- chalcopyrite ZnGeP2 in I-42d: DFT (r2SCAN) shear modulus 55 GPa, Young's modulus 136 GPa
- AlAgSiTe4 in No. 82: r2SCAN+rVV10 shear modulus 19 GPa, Young's modulus 49 GPa
- TlYP2Se6 in P21: r2SCAN+rVV10 shear modulus 16 GPa, Young's modulus 40 GPa
- Cu3O2H2F4 in No. 14: r2SCAN+U+rVV10 shear modulus 34 GPa, Young's modulus 88 GPa
- Mg5SrSb4 in No. 164: r2SCAN+rVV10 shear modulus 22 GPa, Young's modulus 58 GPa
- MnBaPF in No. 129: DFT (r2SCAN) shear modulus 35 GPa, Young's modulus 88 GPa
- Zn5Ni in No. 189: r2SCAN+rVV10 shear modulus 50 GPa, Young's modulus 132 GPa
- alpha-NaFeO2-type HfSrN2: DFT (r2SCAN) shear modulus 123 GPa, Young's modulus 297 GPa
- A15 CoV3: DFT (r2SCAN) shear modulus 120 GPa, Young's modulus 307 GPa
- Ag2NiMnO4 in P2/m: r2SCAN+U shear modulus 44 GPa, Young's modulus 121 GPa
- Cu2YGe2 in No. 139: r2SCAN+rVV10 shear modulus 63 GPa, Young's modulus 160 GPa
- Al8Cr4Er in No. 139: DFT (r2SCAN) shear modulus 87 GPa, Young's modulus 202 GPa
- ordered In0.5Al0.5N in No. 26: r2SCAN+rVV10 shear modulus 85 GPa, Young's modulus 218 GPa
- TaTiSbO6 in No. 2: DFT (r2SCAN) shear modulus 68 GPa, Young's modulus 172 GPa
- ordered PtSe0.25S0.75 in No. 115: DFT (r2SCAN) shear modulus 32 GPa, Young's modulus 90 GPa
- Ni7Si in No. 225: DFT (r2SCAN) shear modulus 104 GPa, Young's modulus 271 GPa
- Cu2CaO2 in No. 62: DFT (r2SCAN) shear modulus 26 GPa, Young's modulus 71 GPa
- VAcO4 in No. 141: r2SCAN+rVV10 shear modulus 26 GPa, Young's modulus 74 GPa
- VMn2O5 in No. 62: r2SCAN+U shear modulus 48 GPa, Young's modulus 126 GPa
- AlScSi in No. 189: DFT (r2SCAN) shear modulus 65 GPa, Young's modulus 161 GPa
- Ni12Sc2P7 in No. 174: DFT (r2SCAN) shear modulus 74 GPa, Young's modulus 198 GPa
- Hg2BiI2 in No. 2: r2SCAN+rVV10 shear modulus 7 GPa, Young's modulus 18 GPa
- CuZr4P in No. 124: DFT (PBEsol) shear modulus 51 GPa, Young's modulus 136 GPa
- Nb3Sc2Si3 in No. 63: DFT (r2SCAN) shear modulus 91 GPa, Young's modulus 226 GPa
- PdSbTe in P213: r2SCAN+rVV10 shear modulus 38 GPa, Young's modulus 100 GPa
- Ti4TaC4 in I4/m: r2SCAN+rVV10 shear modulus 163 GPa, Young's modulus 396 GPa
- ullmannite-type IrSbSe in P213: r2SCAN+rVV10 shear modulus 92 GPa, Young's modulus 229 GPa
- In2Mg4N in No. 141: DFT (r2SCAN) shear modulus 50 GPa, Young's modulus 119 GPa
- Ta7BiO19 in No. 188: DFT (r2SCAN) shear modulus 36 GPa, Young's modulus 101 GPa
- SrSbBr in No. 11: r2SCAN+rVV10 shear modulus 26 GPa, Young's modulus 65 GPa
- OsTaZr in No. 74: DFT (r2SCAN) shear modulus 85 GPa, Young's modulus 225 GPa
- ordered ZnSe0.5S0.5 in No. 160: DFT (r2SCAN) shear modulus 33 GPa, Young's modulus 85 GPa